Computed values

Al-Nb co-doped m-HfO₂ (P21/c), 6.25 cat% Al and 6.25 cat% Nb, stress-free, Hf₂₈Al₂Nb₂O₆₄ SQS supercell, one configuration by r2SCAN+rVV10 -> Bader charge of Al (average) 2.60 e, Bader charge of Hf (average) 2.72 e, Bader charge of Nb (average) 2.89 e, Bader charge of O (average) -1.36 e